## polar orthorhombic (Pca21) Hf0.5Zr0.5O2 with uncompensated vacancies on 3.12% of the O sites, (001) film at -2% biaxial strain, one quasi-random Hf16Zr16O62 cell, lowest unconstrained path found for polarization reversal in 32 formula units
HSE06 on r2SCAN+rVV10 geometries results
calculated band gap (at the transition state): 2.36 eV

## Er:ZrO₂ in the antipolar Pbca phase, 6.25 cation% Er, with compensating V_O on 1.56% of O sites, clamped to the polar phase's (111) plane at -2% biaxial strain, in its own lowest orientation, one quasi-random Zr30Er2O63 cell
r2SCAN+rVV10 results
remark: not checked against measurements; 4f levels left out
calculated band gap (counting any defect levels): 3.68 eV

## monoclinic (P21/c) ZrO2 with Sc on 12.5% of the cation sites and W on 6.25% of the cation sites, stress-free, one quasi-random Zr26Sc4W2O64 cell
PBEsol results
remark: not checked against measurements
calculated band gap (counting any defect levels): 2.43 eV

## Ca/Ti co-substituted AlN in the layered hexagonal phase, kept flat, with cation-site fractions of 8.33% and 8.33%, respectively, clamped to the wurtzite phase's (0001) plane at +3% biaxial strain, one quasi-random Al40Ca4Ti4N48 cell
HSE06 on r2SCAN+rVV10 geometries results
remark: this method missed its lab check
calculated band gap (counting any defect levels): 2.19 eV

## wz-Al₀.₆₇Sc₀.₃₃N:Zn,Si with 4.17% Zn and 4.17% Si as percentages of all cation sites, stress-free, one quasi-random Al28Sc16Si2Zn2N48 cell, lowest unconstrained path found for polarization reversal in 48 formula units
HSE06 on r2SCAN+rVV10 geometries results
calculated band gap (at the transition state): 4.00 eV

## polar orthorhombic (Pca21) Hf0.5Zr0.5O2 with Ce on 12.5% of the cation sites, (111) film at -2% biaxial strain, one quasi-random Hf14Zr14Ce4O64 cell, uniform polarization reversal with oxygen crossing the cation planes, through Pbcm
HSE06 on r2SCAN+rVV10 geometries results
calculated band gap (at the transition state): 3.95 eV

## Co-substituted ZnO in the rocksalt structure (Co cation-site fraction 16.7%), stress-free, one quasi-random Zn40Co8O48 cell
HSE06 on r2SCAN+rVV10 geometries results
remark: this method missed its lab check
calculated band gap (counting any defect levels): 2.32 eV

## w-GaN:Cr with Cr at 16.7% of cation sites, stress-free, one quasi-random Ga40Cr8N48 cell
HSE06 results
remark: this method missed its lab check
calculated band gap (counting any defect levels): 1.73 eV

## wz-AlN:Mg,Zr with 16.7% Mg and 16.7% Zr as percentages of all cation sites, (0001) film at 0% biaxial strain, one quasi-random Al32Mg8Zr8N48 cell, uniform polarization reversal through the layered hexagonal structure
HSE06 on r2SCAN+rVV10 geometries results
calculated band gap (at the transition state): 1.66 eV

## polar orthorhombic (Pca21) HfO2 with Ba on 6.25% of the cation sites and compensating vacancies on 3.12% of the O sites, clamped to the polar phase's (001) plane at -2% biaxial strain, in its own lowest orientation, one quasi-random Hf30Ba2O62 cell
HSE06 on r2SCAN+rVV10 geometries results
remark: not checked against measurements
calculated band gap (counting any defect levels): 5.50 eV

## Al:HfO₂ in the antipolar Pbca phase, 12.5 cation% Al, with compensating V_O on 3.12% of O sites, clamped to the polar phase's (001) plane at +2% biaxial strain, in its own lowest orientation, one quasi-random Hf28Al4O62 cell
LDA results
remark: not checked against measurements
calculated band gap (counting any defect levels): 3.76 eV

## antipolar orthorhombic Pbca Hf₀.₅Zr₀.₅O₂ with a tin cation fraction of 6.25%, clamped to the polar phase's (001) plane at -2% biaxial strain, in its own lowest orientation, one quasi-random Hf15Zr15Sn2O64 cell
HSE06 on r2SCAN+rVV10 geometries results
remark: not checked against measurements
calculated band gap (counting any defect levels): 5.45 eV

## antipolar orthorhombic Pbca HfO₂ with a tin cation fraction of 6.25%, clamped to the polar phase's (001) plane at -2% biaxial strain, in its own lowest orientation, one quasi-random Hf30Sn2O64 cell
r2SCAN results
remark: not checked against measurements
calculated band gap (counting any defect levels): 4.49 eV

## zinc blende ZnO co-doped with 4.17% Li and 4.17% Y on the cation sites, stress-free, one quasi-random Zn44Li2Y2O48 cell
HSE06 on r2SCAN+rVV10 geometries results
remark: this method missed its lab check
calculated band gap (counting any defect levels): 2.40 eV

## anatase TiO2 with 2 Al for Ti and 1 O vacancy in 32 formula units, lowest arrangement found, stress-free, space group C2/m
HSE06 on r2SCAN+rVV10 geometries results
remark: not checked against measurements
calculated band gap: 3.80 eV

## (V + Li)-doped rutile TiO₂ (16-f.u. cell, Ti sites substituted with 3 V and 1 Li), lowest arrangement found, stress-free, space group P1
r2SCAN+rVV10 results
remark: not checked against measurements
calculated band gap: 1.68 eV

## wz-ZnO:Li,Al with 8.33% Li and 8.33% Al as percentages of all cation sites, stress-free, one quasi-random Zn40Li4Al4O48 cell
HSE06 on r2SCAN+rVV10 geometries results
remark: this method missed its lab check
calculated band gap (counting any defect levels): 2.57 eV

## superlattice of alternating rutile TiO₂ and ZrO₂ layers in the (101) orientation, 1 and 3 cation planes in turn, stress-free, space group Pc
HSE06 on r2SCAN+rVV10 geometries results
remark: not checked against measurements
calculated band gap: 4.27 eV

## Pca2₁ ZrO₂ with Sc on 6.25% and W on 3.12% of the cation sites, stress-free, one quasi-random Zr29Sc2WO64 cell
HSE06 on r2SCAN+rVV10 geometries results
remark: not checked against measurements
calculated band gap (counting any defect levels): 4.02 eV

## tetragonal (P42/nmc) HfO2 with Sc on 12.5% of the cation sites and W on 6.25% of the cation sites, stress-free, one quasi-random Hf26Sc4W2O64 cell
HSE06 results
remark: not checked against measurements; the tetragonal cell is distorted, and is tetragonal only on average
calculated band gap (counting any defect levels): 4.58 eV

## Sr:ZrO₂ in the antipolar Pbca phase, 6.25 cation% Sr, with compensating V_O on 3.12% of O sites, clamped to the polar phase's (001) plane at -2% biaxial strain, in its own lowest orientation, one quasi-random Zr30Sr2O62 cell
LDA results
remark: not checked against measurements
calculated band gap (counting any defect levels): 3.71 eV

## Sc/Nb-substituted BaZrO₃ in the perovskite structure (1 Zr-site Sc and 1 Zr-site Nb per 8 f.u.), lowest arrangement found, stress-free, space group C2/m
r2SCAN+rVV10 results
remark: not checked against measurements; its symmetry isn't settled
calculated band gap: 3.00 eV

## rock-salt MgO with 1 Al in place of Mg and 1 N in place of O in a 16 f.u. cell, lowest arrangement found, stress-free, space group I4mm
HSE06 on r2SCAN+rVV10 geometries results
remark: not checked against measurements
calculated band gap: 5.36 eV

## wz-AlN:Be,Ti with 12.5% Be and 12.5% Ti as percentages of all cation sites, stress-free, one quasi-random Al36Be6Ti6N48 cell
HSE06 on r2SCAN+rVV10 geometries results
remark: this method missed its lab check
calculated band gap (counting any defect levels): 2.91 eV

## wz-GaN:Ca,Hf with 8.33% Ca and 8.33% Hf as percentages of all cation sites, (0001) film at 0% biaxial strain, one quasi-random Ga40Ca4Hf4N48 cell, uniform polarization reversal through the layered hexagonal structure
HSE06 on r2SCAN+rVV10 geometries results
calculated band gap (at the transition state): 2.71 eV

## perovskite SrTiO₃ with 4 Sr replaced by Ba in a supercell of 8 formula units, one quasi-random cell, (111) film at -2% biaxial strain, space group Cc
DD-PBE0 on r2SCAN+rVV10 geometries results
remark: not checked against measurements; for one orientation of the dopants
calculated band gap: 3.37 eV

## wz-GaN:Zn,W with 25% Zn and 8.33% W as percentages of all cation sites, stress-free, one quasi-random Ga32Zn12W4N48 cell, lowest unconstrained path found for polarization reversal in 48 formula units
HSE06 on r2SCAN+rVV10 geometries results
calculated band gap (at the transition state): 1.05 eV

## Pca2₁ Hf₀.₅Zr₀.₅O₂ with La on 12.5% and Mo on 6.25% of the cation sites, stress-free, one quasi-random Hf13Zr13La4Mo2O64 cell, uniform polarization reversal through the tetragonal structure
HSE06 on r2SCAN+rVV10 geometries results
calculated band gap (at the transition state): 3.28 eV

## polar orthorhombic (Pca21) Hf0.5Zr0.5O2 with Ca on 6.25% of the cation sites and compensating vacancies on 3.12% of the O sites, (111) film at 0% biaxial strain, one quasi-random Hf15Zr15Ca2O62 cell, uniform polarization reversal with oxygen crossing the cation planes, through Pbcm
HSE06 on r2SCAN+rVV10 geometries results
calculated band gap (at the transition state): 4.84 eV

## Si/Sn co-substituted ZrO₂ (monoclinic, P21/c) with cation fractions of 3.12% and 3.12%, respectively, stress-free, one quasi-random Zr30SiSnO64 cell
PBEsol results
remark: not checked against measurements
calculated band gap (counting any defect levels): 3.47 eV

## polar orthorhombic (Pca21) Hf0.5Zr0.5O2 with Sr on 3.12% of the cation sites and compensating vacancies on 1.56% of the O sites, (111) film at -3% biaxial strain, one quasi-random Zr16Hf15SrO63 cell, uniform polarization reversal through the tetragonal structure
HSE06 on r2SCAN+rVV10 geometries results
remark: the tetragonal structure is distorted
calculated band gap (at the transition state): 5.21 eV

## zinc blende GaN co-doped with 6.25% Mg and 2.08% W on the cation sites, stress-free, one quasi-random Ga44Mg3WN48 cell
PBEsol results
remark: the same calculation in HSE06 missed its lab check
calculated band gap (counting any defect levels): 1.63 eV